hybrid DFT (HSE06) run on an O vacancy with added NH near the interface of amorphous HfO2 on amorphous In2O3, 0.6 Å into the amorphous In2O3 from interface 1 (remark: one site in one model; a metastable level; the glass itself may hold the carrier; the passivant doesn't stay bonded at the defect; the defect moves or rebonds away from this site; includes a wider rearrangement of the stack; this method missed its lab check) finished: transition level above valence band of amorphous In2O3 (+5/+4) = 1.63 eV, transition level above valence band of amorphous In2O3 (+4/+3) = 1.88 eV